First-principles data

With PBEsol, we obtain for ordered Ta₀.₅Nb₀.₅W₀.₅Mo₀.₅ (F4̄3m) an average volume per atom of 16.4 Å3/atom.

With SG4, we obtain for Nb₂VRh (P4/mmm) ((001) biaxial strain, ε = +1.5%) an average volume per atom of 15.6 Å3/atom.